- (101) surface of α-cristobalite SiO2 with 4.9 Q³ silanols per nm², reaction O-H* + SiMeCl3 → O-SiMeCl2* + HCl (first ligand exchange), simulation box cross-sectional area: 1.63 nm2: r2SCAN+rVV10 ZPE correction to the activation energy relative to the adsorbed state 0.03 eV, ZPE contribution to the barrier height measured from the separated reactants 0.03 eV, ΔZPE_ads (pre-reaction state) 0.01 eV, change in zero-point energy from isolated reactants to isolated products -0.11 eV
- a free-standing (100) film of 8 cation layers cut from β (C2/m) Ga2O3, indexed on a 12.2 × 3.0 × 5.8 Å cell, bare: LDA on r2SCAN+rVV10 geometries (remark: not checked against measurements) E_surf (mean of both faces) 0.8 J/m^2, energy relative to the bulk β (C2/m) phase 106.4 meV per cation, abs(E_vac(top face) − E_vac(bottom face)) 0.00 eV
- reaction RuF5(g) + 7 [Al(CH3)2Cl]2(g) → RuAl2(s) + 5 Al(CH3)2F(g) + 7 Al(CH3)Cl2(g) + 11 CH3(g): ωB97M-V with measured sublimation enthalpies and rev-vdW-DF2's formation energy of the solid (remark: this method missed its lab check) ΔH_rxn(298 K) 14.89 eV
- CCCH(O)O(ads) → CCCHO(ads) + O(ads) on the Mo(321) surface: rev-vdW-DF2 (remark: not checked against measurements) reaction energy for separately adsorbed reactants and products -1.53 eV